When Zn4SeS3 in R3m is calculated with AMSET without the carriers' screening of phonons (r2SCAN's bands fitted to HSE06's, with spin-orbit coupling), the share of polar phonons in the pure crystal's scattering of electrons at 900 K is 95 %, the ratio of the best axis's peak power factor with electrons at 900 K by AMSET to the worst axis's at that doping is 1.0, the peak power factor with electrons at 900 K by AMSET along the best axis is 4.8 μW/(cm K²), the conductivity with 10¹⁹ electrons per cm³ at 900 K by AMSET is 71 S/cm and the mobility with 10¹⁹ electrons per cm³ at 900 K by AMSET is 44 cm²/(V s). We ran AMSET without the carriers' screening of phonons (r2SCAN's bands fitted to HSE06's, with spin-orbit coupling) on ZnPdF6 in R-3 and found that its share of polar phonons in the pure crystal's scattering of electrons at 900 K is 94 %, its ratio of the best axis's peak power factor with electrons at 900 K by AMSET to the worst axis's at that doping is 2.4, its peak power factor with electrons at 900 K by AMSET along the best axis is 3.5 μW/(cm K²), its conductivity with 10¹⁹ electrons per cm³ at 900 K by AMSET is 0.00 S/cm and its mobility with 10¹⁹ electrons per cm³ at 900 K by AMSET is 0.0 cm²/(V s). When Ca3Cu2(AsO4)4 in P1 is calculated with AMSET without the carriers' screening of phonons (r2SCAN's bands fitted to HSE06's, with spin-orbit coupling), the share of polar phonons in the pure crystal's scattering of electrons at 900 K is 68 %, the ratio of the best axis's peak power factor with electrons at 900 K by AMSET to the worst axis's at that doping is 9.2, the peak power factor with electrons at 900 K by AMSET along the best axis is 0.1 μW/(cm K²), the conductivity with 10¹⁹ electrons per cm³ at 900 K by AMSET is 0.00 S/cm and the mobility with 10¹⁹ electrons per cm³ at 900 K by AMSET is 0.0 cm²/(V s). We ran AMSET without the carriers' screening of phonons (r2SCAN's bands fitted to HSE06's, with spin-orbit coupling) on ZrSnO4 in Cmmm and found that its share of polar phonons in the pure crystal's scattering of electrons at 900 K is 99 %, its ratio of the best axis's peak power factor with electrons at 900 K by AMSET to the worst axis's at that doping is 2.2, its peak power factor with electrons at 900 K by AMSET along the best axis is 3.0 μW/(cm K²), its conductivity with 10¹⁹ electrons per cm³ at 900 K by AMSET is 16 S/cm and its mobility with 10¹⁹ electrons per cm³ at 900 K by AMSET is 10 cm²/(V s). When pyroxene-type BiGaO3 is calculated with AMSET without the carriers' screening of phonons (r2SCAN's bands fitted to HSE06's, with spin-orbit coupling), the share of polar phonons in the pure crystal's scattering of electrons at 900 K is 99 %, the ratio of the best axis's peak power factor with electrons at 900 K by AMSET to the worst axis's at that doping is 1.6, the peak power factor with electrons at 900 K by AMSET along the best axis is 2.4 μW/(cm K²), the conductivity with 10¹⁹ electrons per cm³ at 900 K by AMSET is 12 S/cm and the mobility with 10¹⁹ electrons per cm³ at 900 K by AMSET is 7 cm²/(V s). When BaYAgTe3 in Cmcm is calculated with AMSET without the carriers' screening of phonons (r2SCAN's bands fitted to HSE06's, with spin-orbit coupling), the share of polar phonons in the pure crystal's scattering of electrons at 900 K is 99 %, the ratio of the best axis's peak power factor with electrons at 900 K by AMSET to the worst axis's at that doping is 9.0, the peak power factor with electrons at 900 K by AMSET along the best axis is 13.0 μW/(cm K²), the conductivity with 10¹⁹ electrons per cm³ at 900 K by AMSET is 14 S/cm and the mobility with 10¹⁹ electrons per cm³ at 900 K by AMSET is 8 cm²/(V s). We ran AMSET without the carriers' screening of phonons (r2SCAN's bands fitted to HSE06's, with spin-orbit coupling) on Mg2ZnAs2 in P3m1 and found that its share of polar phonons in the pure crystal's scattering of electrons at 900 K is 91 %, its ratio of the best axis's peak power factor with electrons at 900 K by AMSET to the worst axis's at that doping is 3.1, its peak power factor with electrons at 900 K by AMSET along the best axis is 38.2 μW/(cm K²), its conductivity with 10¹⁹ electrons per cm³ at 900 K by AMSET is 65 S/cm and its mobility with 10¹⁹ electrons per cm³ at 900 K by AMSET is 41 cm²/(V s). When InGa2N3 in Cmc21 is calculated with AMSET without the carriers' screening of phonons (r2SCAN's bands fitted to HSE06's, with spin-orbit coupling), the share of polar phonons in the pure crystal's scattering of electrons at 900 K is 96 %, the ratio of the best axis's peak power factor with electrons at 900 K by AMSET to the worst axis's at that doping is 1.1, the peak power factor with electrons at 900 K by AMSET along the best axis is 5.5 μW/(cm K²), the conductivity with 10¹⁹ electrons per cm³ at 900 K by AMSET is 110 S/cm and the mobility with 10¹⁹ electrons per cm³ at 900 K by AMSET is 69 cm²/(V s). When KMgBO3 in P213 is calculated with AMSET without the carriers' screening of phonons (r2SCAN's bands fitted to HSE06's, with spin-orbit coupling), the share of polar phonons in the pure crystal's scattering of electrons at 900 K is 99 %, the ratio of the best axis's peak power factor with electrons at 900 K by AMSET to the worst axis's at that doping is 1.0, the peak power factor with electrons at 900 K by AMSET along the best axis is 1.8 μW/(cm K²), the conductivity with 10¹⁹ electrons per cm³ at 900 K by AMSET is 6 S/cm and the mobility with 10¹⁹ electrons per cm³ at 900 K by AMSET is 4 cm²/(V s). We ran AMSET without the carriers' screening of phonons (r2SCAN's bands fitted to HSE06's, with spin-orbit coupling) on LaIn3S6 in P21/m and found that its share of polar phonons in the pure crystal's scattering of electrons at 900 K is 97 %, its ratio of the best axis's peak power factor with electrons at 900 K by AMSET to the worst axis's at that doping is 13.5, its peak power factor with electrons at 900 K by AMSET along the best axis is 6.3 μW/(cm K²), its conductivity with 10¹⁹ electrons per cm³ at 900 K by AMSET is 16 S/cm and its mobility with 10¹⁹ electrons per cm³ at 900 K by AMSET is 10 cm²/(V s). When strontium metavanadate (SrV2O6) in Pnma is calculated with AMSET without the carriers' screening of phonons (r2SCAN's bands fitted to HSE06's, with spin-orbit coupling), the share of polar phonons in the pure crystal's scattering of electrons at 900 K is 98 %, the ratio of the best axis's peak power factor with electrons at 900 K by AMSET to the worst axis's at that doping is 148.5, the peak power factor with electrons at 900 K by AMSET along the best axis is 4.5 μW/(cm K²), the conductivity with 10¹⁹ electrons per cm³ at 900 K by AMSET is 0.00 S/cm and the mobility with 10¹⁹ electrons per cm³ at 900 K by AMSET is 0.0 cm²/(V s). We ran AMSET without the carriers' screening of phonons (r2SCAN's bands fitted to HSE06's, with spin-orbit coupling) on BeIn2O4 in Pnma and found that its share of polar phonons in the pure crystal's scattering of electrons at 900 K is 99 %, its ratio of the best axis's peak power factor with electrons at 900 K by AMSET to the worst axis's at that doping is 1.2, its peak power factor with electrons at 900 K by AMSET along the best axis is 2.9 μW/(cm K²), its conductivity with 10¹⁹ electrons per cm³ at 900 K by AMSET is 21 S/cm and its mobility with 10¹⁹ electrons per cm³ at 900 K by AMSET is 13 cm²/(V s). We ran AMSET without the carriers' screening of phonons (r2SCAN's bands fitted to HSE06's, with spin-orbit coupling) on La3InTe6 in Cmc21 and found that its share of polar phonons in the pure crystal's scattering of electrons at 900 K is 97 %, its ratio of the best axis's peak power factor with electrons at 900 K by AMSET to the worst axis's at that doping is 5.1, its peak power factor with electrons at 900 K by AMSET along the best axis is 10.6 μW/(cm K²), its conductivity with 10¹⁹ electrons per cm³ at 900 K by AMSET is 9 S/cm and its mobility with 10¹⁹ electrons per cm³ at 900 K by AMSET is 6 cm²/(V s). We ran AMSET without the carriers' screening of phonons (r2SCAN's bands fitted to HSE06's, with spin-orbit coupling) on Tl2GeSe3 in P-1 and found that its share of polar phonons in the pure crystal's scattering of electrons at 900 K is 92 %, its ratio of the best axis's peak power factor with electrons at 900 K by AMSET to the worst axis's at that doping is 2.4, its peak power factor with electrons at 900 K by AMSET along the best axis is 7.5 μW/(cm K²), its conductivity with 10¹⁹ electrons per cm³ at 900 K by AMSET is 5 S/cm and its mobility with 10¹⁹ electrons per cm³ at 900 K by AMSET is 3 cm²/(V s). We ran AMSET without the carriers' screening of phonons (r2SCAN's bands fitted to HSE06's, with spin-orbit coupling) on BaMgO2 in P3121 and found that its share of polar phonons in the pure crystal's scattering of electrons at 900 K is 99 %, its ratio of the best axis's peak power factor with electrons at 900 K by AMSET to the worst axis's at that doping is 1.1, its peak power factor with electrons at 900 K by AMSET along the best axis is 1.9 μW/(cm K²), its conductivity with 10¹⁹ electrons per cm³ at 900 K by AMSET is 8 S/cm and its mobility with 10¹⁹ electrons per cm³ at 900 K by AMSET is 5 cm²/(V s). When TlGaO2 in Ima2 is calculated with AMSET without the carriers' screening of phonons (r2SCAN's bands fitted to HSE06's, with spin-orbit coupling), the share of polar phonons in the pure crystal's scattering of electrons at 900 K is 95 %, the ratio of the best axis's peak power factor with electrons at 900 K by AMSET to the worst axis's at that doping is 1.6, the peak power factor with electrons at 900 K by AMSET along the best axis is 9.9 μW/(cm K²), the conductivity with 10¹⁹ electrons per cm³ at 900 K by AMSET is 6 S/cm and the mobility with 10¹⁹ electrons per cm³ at 900 K by AMSET is 4 cm²/(V s).